Calculated properties

Q: What does r²SCAN give for RhIrPd2 (R3m)?
A: The maximum ρλ over the transport axes is 8.46 ×10⁻¹⁶ Ω m².

Task: estimate the r²SCAN result for Hf2TiIn (P4/mmm).
Answer: maximum ρλ over the transport axes 49.2 ×10⁻¹⁶ Ω m²

Q: What does r²SCAN give for HfZn5 (Cmmm)?
A: The maximum ρλ over the transport axes is 13.6 ×10⁻¹⁶ Ω m².

Q: What does r²SCAN give for LaNi2In5 (Immm)?
A: The maximum ρλ over the transport axes is 22.1 ×10⁻¹⁶ Ω m².

Task: estimate the r²SCAN result for La3CoAg (Pnma).
Answer: maximum ρλ over the transport axes 41.7 ×10⁻¹⁶ Ω m²

Q: What does r²SCAN give for Y2MnCu3Ga4 (P-4m2)?
A: The maximum ρλ over the transport axes is 63.2 ×10⁻¹⁶ Ω m².

Q: What does r²SCAN give for ZrPd3 (P63/mmc)?
A: The maximum ρλ over the transport axes is 31.2 ×10⁻¹⁶ Ω m².

Task: estimate the r²SCAN result for YPd9Al2 (P4/mmm).
Answer: maximum ρλ over the transport axes 18.3 ×10⁻¹⁶ Ω m²

Task: estimate the r²SCAN result for TaWSi4 (C2/m).
Answer: maximum ρλ over the transport axes 28.6 ×10⁻¹⁶ Ω m²

Q: What does r²SCAN give for Sr2Rh4IrSb3 (P-4m2)?
A: The maximum ρλ over the transport axes is 122 ×10⁻¹⁶ Ω m².

Q: What does r²SCAN give for Ti2PdN (P63/mmc)?
A: The maximum ρλ over the transport axes is 13.4 ×10⁻¹⁶ Ω m².

Task: estimate the r²SCAN result for Nb5Mo4Ru (P4/mmm).
Answer: maximum ρλ over the transport axes 15.1 ×10⁻¹⁶ Ω m²

Q: What does r²SCAN give for Zr2Rh5Pt (Pbam)?
A: The maximum ρλ over the transport axes is 10.5 ×10⁻¹⁶ Ω m².

Q: What does r²SCAN give for Sc4Pd2Ga5 (P2/m)?
A: The maximum ρλ over the transport axes is 25.9 ×10⁻¹⁶ Ω m².

Task: estimate the r2SCAN+rVV10 result for MgPt3O8 (R-3m).
Answer: maximum ρλ over the transport axes 385 ×10⁻¹⁶ Ω m²

Task: estimate the r²SCAN result for Hf2MnCoIr2Al2 (P-4m2).
Answer: maximum ρλ over the transport axes 32.5 ×10⁻¹⁶ Ω m² and spin polarization of the current 77 %

Q: What does r²SCAN give for LaIrC2 (Amm2)?
A: The maximum ρλ over the transport axes is 61.8 ×10⁻¹⁶ Ω m².

Q: What does r²SCAN give for LaMgSn (P63/mmc)?
A: The maximum ρλ over the transport axes is 32.5 ×10⁻¹⁶ Ω m² and the spin polarization of the current is 8 %.

Task: estimate the r²SCAN result for Ba2Mg3Ag (R-3m).
Answer: maximum ρλ over the transport axes 20.7 ×10⁻¹⁶ Ω m²

Task: estimate the r²SCAN result for WMnRh2 (P4/mmm).
Answer: maximum ρλ over the transport axes 10.6 ×10⁻¹⁶ Ω m² and spin polarization of the current -59 %

Q: What does r²SCAN give for BaMnAgP (P4/nmm)?
A: The maximum ρλ over the transport axes is 95.3 ×10⁻¹⁶ Ω m².

Q: What does r²SCAN give for CaAg11Zn (C2/m)?
A: The maximum ρλ over the transport axes is 15.2 ×10⁻¹⁶ Ω m².

Task: estimate the r²SCAN result for Sc3Pd2Al7 (R-3m).
Answer: maximum ρλ over the transport axes 28.3 ×10⁻¹⁶ Ω m²

Q: What does r²SCAN give for Rh5Si3 (Pbam)?
A: The maximum ρλ over the transport axes is 29.9 ×10⁻¹⁶ Ω m².

Q: What does r²SCAN give for MnNbRhSe4 (Cm)?
A: The maximum ρλ over the transport axes is 136 ×10⁻¹⁶ Ω m².

Task: estimate the r²SCAN result for La3MnIn3Ge2 (P-62m).
Answer: maximum ρλ over the transport axes 57.8 ×10⁻¹⁶ Ω m²

Task: estimate the r²SCAN result for SrPd2InSn (P21/m).
Answer: maximum ρλ over the transport axes 21.3 ×10⁻¹⁶ Ω m²

Task: estimate the r²SCAN result for La2GaGe (P21/m).
Answer: maximum ρλ over the transport axes 194 ×10⁻¹⁶ Ω m²

Q: What does r2SCAN+rVV10 give for Sn5Se6 (C2/m)?
A: The maximum ρλ over the transport axes is 42.3 ×10⁻¹⁶ Ω m².

Task: estimate the r²SCAN result for La4MgGa3 (P4/mmm).
Answer: maximum ρλ over the transport axes 31.3 ×10⁻¹⁶ Ω m²

Task: estimate the r²SCAN result for MgGa2 (P63/mmc).
Answer: maximum ρλ over the transport axes 23.9 ×10⁻¹⁶ Ω m²

Task: estimate the r²SCAN result for LaNiSb (P63mc).
Answer: maximum ρλ over the transport axes 88.5 ×10⁻¹⁶ Ω m²